Computed values

Compound; Space group; Case; Method; Remark; Result; lab value
Cs4MgAs2; R-3m, no. 166; -; r2SCANh; -; computed electronic band gap 1.13 eV; -
ordered SrPt2Ga0.5Al1.5; C222, no. 21; Ba replacing Sr, on 1 of 6 sublattice sites; r2SCAN meta-GGA; -; substitutional energy 0.53 eV; -
Ag5F6; C2/m; -; HSE06 hybrid DFT; -; DOS within ~0.4 eV of EF 0.281 states/eV per atom; -
PtSe2; R-3m; -; HSE06 hybrid DFT; -; computed electronic band gap 0.41 eV; PtSe2 (1T, P-3m1): band gap 0.62 eV (film, bilayer, scanning tunneling spectroscopy)
ordered MoS1.75Te0.25; Cm, no. 8; -; DD-PBE0; -; "computed largest gap near EF 0.975 eV; computed energy gap between occupied and unoccupied states 0.975 eV"; -
Zr3GeO8; I-42m, no. 121; -; HSE06 hybrid DFT; -; "computed largest gap near EF 5.766 eV; computed energy gap between occupied and unoccupied states 5.766 eV"; -
Pb3SnSSe3; Amm2, no. 38; neutral antisite S on the Sn sublattice, simulation box of 32 atoms; HISS+SOC; -; "computed largest gap near EF 0.249 eV; computed energy gap between occupied and unoccupied states 0.249 eV"; -
Ti5Si4; P41212, no. 92; Zr replacing Ti (14-fold site), on 1 of 20 sublattice sites; BEEF-vdW; doubtful: it includes the strain energy of another functional's geometry; substitutional energy 0.50 eV; -
ZrO2; -; thin (001)-oriented layer, thickness ≈ 8 Å; PBE0@PBE; -; conduction band minimum below the vacuum level 2.21 eV; -
CoCu2Al; R3m; -; PBEsol+DMFT; -; "largest long-lived d-shell local moment in the paramagnetic state 0.466 Bohr magnetons; maximum short-time (τ = 0) d-shell moment 1.470 Bohr magnetons; effective mass enhancement 1.568"; -
BaCaMgMoO6; F-43m; -; HSE06 hybrid DFT; -; average volume per atom 12.5 A^3/atom; -
HfAuCuIn; -; thin (110)-oriented layer, thickness ≈ 9 Å, Ni substituted for the outermost Cu; vdW-DF3-opt1; -; vacuum work function 4.50 eV; -
Cu2ZrS3; P21/m, no. 11; 2D sheet, N = 2 layers; r2SCAN+D3(BJ); doubtful: the cells may differ in a second way, such as a distortion that only some of them made, so their differences needn't come from the stated change; computed minimum direct band gap 0.712 eV; -
VF3; Pm-3m, no. 221; neutral native vanadium interstitial, simulation box of 32 atoms; GGA-PBEsol; -; "DOS within ~0.4 eV of EF 0.693 states/eV per atom; spin polarization near the Fermi level 100 %; total spin moment ms of the cell 21 Bohr magnetons; maximum site-projected spin moment 2.939 Bohr magnetons"; -
Ga5Al2P4As3; R3m; -; HSE06 hybrid DFT; -; "computed largest gap near EF 1.972 eV; computed energy gap between occupied and unoccupied states 1.972 eV"; -
W3TeO12; R-3, no. 148; -; GGA-PBEsol; doubtful: two programs disagree under PBEsol; average volume per atom 12.8 A^3/atom; -
ordered TiTa0.5Nb0.5RuAl5; I4/mmm, no. 139; -; r2SCAN meta-GGA; -; "DOS within ~0.4 eV of EF 0.606 states/eV per atom; formation energy referenced to the P4/mmm phases of TiTaRuAl5 and TiNbRuAl5 -0.213 meV/atom"; -
chalcopyrite CuGaSe2; -; Al replacing Ga, on 1 of 8 sublattice sites; PET-OMAD-S (machine-learned potential); -; substitutional energy -0.56 eV; -
ordered CdGeP1.5As0.5; C2, no. 5; Te replacing As, on 1 of 4 sublattice sites; rev-vdW-DF2; doubtful: it includes the strain energy of another functional's geometry; substitutional energy 0.54 eV; -
TiNi3Al4; I4/mmm, no. 139; (100) face, d_slab = 7.7 Å; SevenNet-0 (machine-learned potential); -; surface energy per unit area 1.29 J m⁻²; -
CsHgBrI2; P21/m, no. 11; -; DFT-LDA; doubtful: it includes the strain energy of another functional's geometry; formation energy from the elements -1.12 eV atom⁻¹; -
ordered CaAl1.5Ga0.5B2O7; R3, no. 146; -; GGA-PBEsol; doubtful; reciprocal of the direction-averaged inverse hole effective mass 5.777 m_e; -
SrCa2Au3; P4/mmm, no. 123; (110) face, d_slab = 12.9 Å; HISS; -; DOS within ~0.2 eV of EF 0.605 states/eV per atom; -
ordered NiGe0.25Si0.75; Cmc21, no. 36; -; r2SCAN+rVV10; -; DOS within ~0.4 eV of EF 0.271 states/eV per atom; -